1. a-InGaZnO (In:Ga:Zn = 3:1:1), O atom (bonded to 2 In and 1 Ga; 2.79 Å from the defect) at interstitial H (charge -1; as H on metal; nearest metals In at 1.9 Å, In at 2.2 Å, Ga at 2.8 Å, Zn at 2.9 Å and In at 2.9 Å): r2SCAN (remark: such values missed their lab check; a learned potential made the glass; usually not the lowest form at this charge) ¹⁷O NMR quadrupolar coupling parameter C_Q 5.75 MHz, quadrupolar asymmetry 0.40
2. reaction MoH2(EtCp)2* → MoH2(cyclo[C(CH2CH2)CHCHCHCH])(EtCp)* + H* on Mo(110) precovered with 1.7 (EtCp) per nm², cell cross-section 1.75 nm^2: harmonic transition-state theory on optB88-vdW//rev-vdW-DF2 (remark: the same calculation in rev-vdW-DF2 missed its lab check on clean surfaces' barriers; an adsorbate's ring lies on the surface, and has nearly left its metal; may be too fast, as any rise to the separated fragments isn't counted) log10(k$_{f}$/s⁻¹) at 200 °C -0.8, log10(k$_{f}$/s⁻¹) at 300 °C 1.4, log10(k$_{f}$/s⁻¹) at 400 °C 3.0
3. AlSb, Co-on-Al substitution (CoAl), charge state -1, 3 unpaired electrons, free-carrier scattering neglected: PBEsol (partly with r2SCAN force constants) + T-matrix and Boltzmann transport (remark: the same calculation in r2SCAN missed its lab check on dopants that give free carriers; the defect's scattering is probably a little low; leaves out scattering by the defect's spin or reorientation) κ$_{lat}$(300 K) at a defect concentration of 1×10¹⁷ cm⁻³ 40.8 W/m·K, κ$_{L}$ at 300 K with 1 × 10¹⁸ defects/cm³ 40.7 W/m·K, lattice thermal conductivity at 300 K for a defect concentration of 1 × 10¹⁹ cm⁻³ 39.7 W/m·K, κ$_{L}$ at 300 K with 1 × 10²⁰ defects/cm³ 32.9 W/m·K, lattice thermal conductivity κ$_{L}$ (300 K, 1e21 defects/cm³) 16.7 W/m·K
4. amorphous In-Ga-O with In:Ga = 1:2, O atom (of those within 4 Å) whose 1s level changes most at interstitial H (charge -1): r2SCAN ΔSCF (remark: not checked against measurements; a learned potential made the glass; without the cell's charged background, about 0.2 eV higher per unit of positive charge; some sites include a lasting rearrangement of the glass; most sites probably have a lower form) O 1s XPS binding-energy shift from the element's mean in the defect-free film (32-site average) -0.33 eV, lowest O 1s core-level shift among 32 sites, relative to the mean O 1s binding energy of the defect-free film -1.30 eV, highest O 1s core-level shift among 32 sites, relative to the mean O 1s binding energy of the defect-free film 0.79 eV, mean shift in O 1s core-electron binding energy (ΔCEBE) across the 3 sites whose first coordination shell is 3 Ga, measured from the O average in the defect-free film 0.20 eV, average O 1s BE shift for the 6 sites with 2 In and 1 Ga nearest neighbors (vs. the O mean in the defect-free film) -0.54 eV, average O 1s BE shift for the 4 sites with 2 In and 2 Ga nearest neighbors (vs. the O mean in the defect-free film) -0.22 eV